A (100) slab of Fe2Pt2PdNi2 (space group C2/m) (slab thickness = 8.1 Å) was studied in rMS-RPBEl, where its WF equals 4.35 eV.
Within HISS, the (100) surface of NbSiC2 (space group Pmn21) (9.5 Å film) (remark: doubtful: it includes the strain energy of another functional's geometry) is found to have an E_surf of 1.97 J/m^2.
RhCu2In (space group I-4m2) was studied in GGA-PBEsol, where its Debye temperature derived from elastic moduli equals 301.9 K.
Within PET-OMat-S (machine-learned potential), In2GaAlTe4 (space group I-42m) is found to have a formation energy from the elements of -0.35 eV atom⁻¹.
The (11-20) surface of Ba2AuP (space group R3m) (11.4 Å film) was studied in HSE, where its theoretical energy band gap equals 1.13 eV.
Within HSE, a (010) slab of Cs2PdBi2 (space group Cmcm) (slab thickness = 7.6 Å) is found to have a theoretical energy band gap of 0.97 eV.
Fe substituting for Pt in Ti3Rh2Pt2 (space group C2/m) (1 in 8) was studied in HISS, where its electronic density of states near the Fermi level (within about 0.4 eV) equals 0.385 states/eV per atom.
WRh3Al2 (space group P4/mmm) was studied in GGA-PBEsol, where its formation energy from the elements equals -0.76 eV atom⁻¹.
Within r²SCAN, MgIn4GaO8 (space group R3m) is found to have a ρ of 6.238 g/cm³, a mean nearest-neighbour distance of 2.081 Å, a lattice parameter a of 6.409 Å, a c of 15.30 Å, a mean Ga–neighbor distance (4 nearest neighbors) of 2.048 Å and a mean In–neighbor distance (4 nearest neighbors) of 2.179 Å.
Within GGA-PBEsol, Cr substituting for Fe (CrFe) in FeCo2Ga (space group Fm-3m) (x_Cr = 12.5%) is found to have an electronic density of states near the Fermi level (within about 0.4 eV) of 0.531 states/eV per atom, a degree of spin polarisation around EF of 14.00 %, a net μ_spin per cell of 38.09 μ_B and a maximum atom-resolved spin moment of 2.772 μ_B.
Within HSE, a neutral N vacancy (VN) (next to 3 Nb and 3 Y) in YNbN2 (space group Pnma) (cell size N_atoms = 32) is found to have an electronic density of states near the Fermi level (within about 0.4 eV) of 0.252 states/eV per atom.
MgTe2 (space group Pnnm) was studied in HISS+SOC, where its theoretical energy band gap equals 1.76 eV.
A (100) slab of Ca2CuF8 (space group C2/m) (slab thickness = 8.9 Å) was studied in r²SCAN, where its EA equals 7.15 eV.
A (001) slab of Rb2HgGeSe4 (film thickness ~14 Å, plane indexed on the ordered lattice, Te replacing the outermost Se atoms) was studied in DFT-LDA (remark: doubtful: the cells may differ in a second way, such as a distortion that only some of them made, so their differences needn't come from the stated change), where its ionization potential equals 4.72 eV.
Within r2SCAN+rVV10, Mg2GeSiO6 (space group P2_1/c) is found to have a hole effective mass (harmonic mean over directions) of 1.555 m0.
The (0001) surface of Ti6Sn2O (space group P-3m1) (9.4 Å film) was studied in GGA-PBEsol, where its E_surf equals 1.99 J/m^2.
CuSn2 (space group Fm-3m) was studied in r2SCAN+SOC (remark: doubtful), where its electronic density of states near the Fermi level (within about 0.4 eV) equals 0.488 states/eV per atom.
A (001) slab of La2AsSe (space group I4_1/amd) (slab thickness = 12.1 Å) was studied in GGA-PBEsol, where its electronic density of states near the Fermi level (within about 0.2 eV) equals 0.401 states/eV per atom.
Within GGA-PBEsol, Ce4Te3SeF4 (space group I4mm) is found to have a ρ of 7.193 g/cm³, a mean nearest-neighbour distance of 2.734 Å, a lattice parameter a of 5.800 Å, a c of 15.07 Å, a mean Te–neighbor distance (13 nearest neighbors) of 3.380 Å and a mean Se–neighbor distance (13 nearest neighbors) of 3.347 Å.
Ba4SiGe (space group R-3m) was studied in SevenNet-l3i5 (machine-learned potential), where its cell volume per atom equals 44.2 Å³/atom.
Within HSEsol, a (11-20) slab of CsPo (space group P6_3/mmc) (slab thickness = 12.4 Å) (remark: doubtful: it includes the strain energy of another functional's geometry) is found to have an E_surf of 0.19 J/m^2.
Within HISS, Sc2V2O7 (space group C2/m) is found to have a maximum atom-resolved spin moment of 0.915 μ_B.
H3OBr (space group R3m) was studied in HSEsol, where its theoretical direct band gap equals 5.599 eV and its hole effective mass (harmonic mean over directions) equals 1.440 m0.
Within PET-OMAD-S (machine-learned potential), CdHg2Zn2Se5 (space group Imm2) is found to have a softest optical mode frequency at q = 0 (negative if unstable) of 16.11 cm^-1.
Mg2SeTe (space group R3m) was studied in HSE12, where its theoretical direct band gap equals 2.860 eV.
Within r²SCAN, MgFeIr2 (space group Fm-3m) is found to have a softest optical mode frequency at q = 0 (negative if unstable) of 148.0 cm^-1.
N substituting for O (N_O) (site 1 of 3) in V2O5 (space group Fdd2) (x_N = 10%) was studied in rev-vdW-DF2+U, where its net μ_spin per cell equals 1 μ_B and its maximum atom-resolved spin moment equals 0.511 μ_B.
Within HSE, Pd2Ni (space group C2/m) is found to have a total magnetic moment per atom of 0.59 Bohr magnetons per atom.
Within BEEF-vdW, Mo2ReSSe5 (space group Cm) (remark: doubtful: it includes the strain energy of another functional's geometry) is found to have a formation energy from the elements of -0.47 eV atom⁻¹.
Cd substituting for Mg (CdMg) (site 2 of 2) in Mg4ScSe5 (space group I4/mmm) (substitution level 1/20) was studied in DFT-LDA, where its electronic density of states near the Fermi level (within about 0.4 eV) equals 0.254 states/eV per atom.
A (110) film of Co2Pt (about 7 Å thick ({100} on the underlying cubic axes), with Ni for the outermost Co) was studied in BEEF-vdW, where its electronic density of states near the Fermi level (within about 0.2 eV) equals 1.402 states/eV per atom, its degree of spin polarisation around EF equals -62.38 % and its maximum atom-resolved spin moment equals 1.872 μ_B.
Li2MnF5 (space group C2/c) was studied in LMBJ, where its maximum atom-resolved spin moment equals 3.660 μ_B.